crystal  symmetry  case  theory  remark  result
Au4Cu  No. 87  (100)-oriented surface, 9.6 Å film  GGA-PBEsol  -  work function φ 5.08 eV
Ba2IrO4  P4/mmm  S substituting for O, 1 in 16  TASK  not the ground state  net μ_spin per cell 12 Bohr magnetons; largest local spin magnetic moment μ_spin 1.756 Bohr magnetons